{"formula": "In3Al5Sb7As", "sg": "#160", "xc": "PET-MAD-S 1.6+D3(BJ) (machine-learned potential)", "shear modulus (Hill average) [GPa]": 24.18, "Young's modulus (Hill average) [GPa]": 62.59, "elastic constant C11 [GPa]": 86.49, "elastic constant C12 [GPa]": 34.02, "elastic constant C13 [GPa]": 29.19, "elastic constant C33 [GPa]": 99.61}
{"formula": "RbIrPO6", "sg": "#149", "xc": "MACE-MPA-0 (machine-learned potential)", "shear modulus (Hill average) [GPa]": 21.39, "Young's modulus (Hill average) [GPa]": 57.78, "elastic constant C11 [GPa]": 147.2, "elastic constant C12 [GPa]": 88.64, "elastic constant C13 [GPa]": 18.49, "elastic constant C33 [GPa]": 86.36}
{"formula": "LiAgMoO4", "sg": "#82", "xc": "DFT-PBEsol", "shear modulus (Hill average) [GPa]": 9.88, "Young's modulus (Hill average) [GPa]": 27.34, "elastic constant C11 [GPa]": 46.01, "elastic constant C12 [GPa]": 28.84, "elastic constant C13 [GPa]": 40.25}
{"formula": "Fe2CoAlC", "sg": "#123", "xc": "PET-OMat-S (machine-learned potential)", "shear modulus (Hill average) [GPa]": 129.7, "Young's modulus (Hill average) [GPa]": 322.4, "elastic constant C11 [GPa]": 450.7, "elastic constant C12 [GPa]": 99.29, "elastic constant C13 [GPa]": 92.43, "elastic constant C33 [GPa]": 414.6}
{"formula": "Ba7Y3O2", "sg": "#65", "case": "in the Ba7In3O2 lattice", "xc": "SevenNet-l3i5 (machine-learned potential)", "shear modulus (Hill average) [GPa]": 7.01, "Young's modulus (Hill average) [GPa]": 19.33, "Poisson's ratio (Hill average)": 0.379, "longitudinal speed of sound in a polycrystal [km/s]": 2.667, "transverse speed of sound in a polycrystal [km/s]": 1.179, "elastic Debye temperature [K]": 121.6}
{"formula": "TaCo", "sg": "P4/mmm", "case": "on the lattice of TaPd", "xc": "SevenNet-l3i5 (machine-learned potential)", "shear modulus (Hill average) [GPa]": 17.70, "Young's modulus (Hill average) [GPa]": 50.03, "elastic constant C11 [GPa]": 139.3, "elastic constant C12 [GPa]": 61.92, "elastic constant C13 [GPa]": 83.54, "elastic constant C33 [GPa]": 134.7}
{"formula": "CaY3Al8", "sg": "R3m", "xc": "MACE-MPA-0 (machine-learned potential)", "shear modulus (Hill average) [GPa]": 49.94, "Young's modulus (Hill average) [GPa]": 120.8, "elastic constant C11 [GPa]": 134.8, "elastic constant C12 [GPa]": 35.20, "elastic constant C13 [GPa]": 37.56, "elastic constant C33 [GPa]": 132.8}
{"formula": "PbSi5Ge6", "sg": "#21", "xc": "PET-OMat-S (machine-learned potential)", "shear modulus (Hill average) [GPa]": 42.47, "Young's modulus (Hill average) [GPa]": 103.9, "Poisson's ratio (Hill average)": 0.223, "longitudinal speed of sound in a polycrystal [km/s]": 5.075, "transverse speed of sound in a polycrystal [km/s]": 3.030, "elastic Debye temperature [K]": 348.9}